Simulation summary

Q: What does vdW-DF-cx give for PSF3 (Pmn21) (under 6 GPa)?
A: The hole effective mass (harmonic mean over directions) is 1.473 m0.

Task: estimate the mBEEF result for Ce2AgAuSi2 (P3m1) (-1.5% uniaxial deformation along [1-100]) (remark: doubtful: the cells may be in different spin or electronic states, so their differences needn't come from the stated change).
Answer: total magnetic moment per atom 0.4 μB per atom

Task: estimate the DFT-HSE06 result for SnZnSSe (P2/m).
Answer: calculated band gap E_g 0.0 eV

Task: estimate the SevenNet-0 (machine-learned potential) result for GeCu3O4 (Pc).
Answer: B_0 65 GPa